HSE06 (partly with r2SCAN force constants) + T-matrix and Boltzmann transport predicts that substitutional Ag in diamond cubic elemental silicon (q = +1, without phonon-carrier scattering) (remark: the same calculation in r2SCAN missed its lab check on dopants that give free carriers; may not be converged in the phonon mesh; rough, as its electronic state depends on the k-points; rough, as an atom is too loosely held to be harmonic; the force constants are rough) has a number density of defects degrading the 300 K lattice thermal conductivity by 10% of 6.9e+17 per cm³ and a number density of defects degrading the 300 K lattice thermal conductivity by 50% of 1.5e+19 per cm³.